DFT results

crystal & space group & system & theory & remark & O 1s core-level binding energy shift relative to interstitial O in charge state 0 [eV] & initial-state contribution to the O 1s core-level shift relative to interstitial O in charge state 0 [eV] & final-state relaxation contribution to the O 1s BE shift (reference: O interstitial at charge 0) [eV] \\
\hline
diamond cubic Si & Fd-3m & interstitial O next to interstitial O, charge 0, atom: O with 2 Si at 1.62 to 1.64 Å, part of the defect & r2SCAN ΔSCF & such values missed their lab check; one k-point can split like atoms by about 0.3 eV & 0.23 & 0.28 & -0.05 \\